crystal & space group & system & method & result \\
\hline
AlZnNi & #131 & - & SevenNet-0 (machine-learned potential) & elastic modulus C44 36.15 GPa; Voigt-Reuss-Hill Poisson ratio ν_VRH 0.356; aggregate compressional wave velocity V_P 5.192 km s⁻¹; polycrystalline transverse sound velocity 2.455 km s⁻¹; Debye temperature from elastic wave velocities 333.4 K \\
Al3HgZn2Sc6 & #65 & - & SOGGA & mean density of states in a window of roughly ±0.4 eV centred on E_F 0.651 states/eV per atom; ΔH_mix relative to Sc2ZnAl (P4/mmm) and Sc2HgAl (P4/mmm) 5.866 meV per atom \\
W2NbZrN4 & #25 & - & AM05 & calculated energy band gap 0.0 eV \\
PdSe2F & #20 & +3% [100] uniaxial strain & r2SCAN-L & mean density of states in a window of roughly ±0.2 eV centred on E_F 0.527 states/eV per atom; E_strain 1.557 meV per atom; σ_uniaxial (tensile > 0) 1.012 GPa \\